We ran LAK on r2SCAN geometries on a Zn atom (bonded to 4 O at 1.93 to 2.07 Å) in InGaZnO4 with an amorphous structure (melt-quench model no. 8, without defects) (remark: such values missed their lab check; a learned potential made the glass) and found that its quadrupole coupling C_Q of ⁶⁷Zn is 18.8 MHz. We ran rev-vdW-DF2//r2SCAN+rVV10 on the reaction O-SiH(NMe2)2* + O3 → O-SiH(NMe2)(NMeCH2-OOOH)* (oxidant's insertion; following O-H* + SiH(NMe2)3 → O-SiH(NMe2)2* + HNMe2; the grafted Si is bonded to one O of the surface) on hydroxylated α-cristobalite SiO2(101) with 4.9 single silanols per nm² (1.63 nm² simulation cell) (remark: not checked against measurements; an electron probably moves on adsorption; the surface has already gained unpaired spins) and found that its adsorption energy before reaction (negative if bound) is -0.49 eV.